Simulation summary

| Compound | Symmetry | Case | Functional | Result |
|---|---|---|---|---|
| CrS2 | Pa-3 | - | r2SCAN | theoretical density 4.016 g cm⁻³; mean NN distance 2.386 Å; cell length a 5.770 Å; average nearest-neighbor distance at the 6-coordinate Cr site 2.386 Å |
| Ni7Ge | Fm-3m | +3.6% biaxial strain in the (001) plane | r2SCAN | theoretical density 9.041 g cm⁻³; mean NN distance 2.475 Å; minimum distance from Ge to its nearest neighbors 2.475 Å; longest Ge bond length in the first coordination shell 2.571 Å; (001) out-of-plane strain -4.323 % |